Computed values

hydroxylated (101) face of α-cristobalite SiO₂ with 4.9 OH nm⁻² present as single silanols, band of the rock of CH2 bonded to C and N (mixed with the skeletal bend at CH2 bonded to two C; the 4th highest in wavenumber of 4 such; one mode per cell) at the reacting site after the step O-H* + SiMe3(NC4H8) → O-SiMe2(NC4H8)* + CH4, supercell cross-section 1.6 nm²
functional: r2SCAN+rVV10
remark: not checked against measurements; the product may have lower forms
IR intensity per cell with the field normal to the surface: 0.4 km/mol

bare (0001)-oriented Ru, band of the antisymmetric deformation of CH3 bonded to Si (mixed with the umbrella of CH3 bonded to N; the higher in wavenumber of 2 such; 3 modes per cell) at the reacting site after the step SiMe3* → SiMe2* + Me* (earlier: SiMe3(NMe2) dissociates at its bond to NMe2), supercell cross-section 1.0 nm²
functional: DFT (PBEsol)
remark: not checked against measurements; the product may have lower forms
IR intensity per cell with the field normal to the surface: 0.7 km/mol

β-Si3N4(0001) with 6.0 NH2 and 6.0 NH per nm², band of the antisymmetric N-H stretch of NH2 bonded to Si (one mode per cell) at the reacting site after the step N-H* + Hf(NEtMe)4 → N-Hf(NEtMe)3* + HNEtMe, 1.5 nm² cell
functional: rev-vdW-DF2
remark: not checked against measurements; the product may have lower forms
IR intensity per cell with the field normal to the surface: 0.8 km/mol

AlN(10-10), with one NH2 on each top Al and one H on each top N, band of the symmetric Hf-N stretch of NH2 bonded to Hf (one mode per cell) at the reacting site before the step N-H* + N-Hf(NH2)3* → (N)2Hf(NH2)2* + NH3 (earlier: HfCl4 binds at N-H and loses Cl as HCl, then NH3 replaces the grafted group's Cl with NH2, releasing HCl (three times)), 0.9 nm² cell
functional: r2SCAN+rVV10
remark: not checked against measurements
IR intensity per cell with the field normal to the surface: 68 km/mol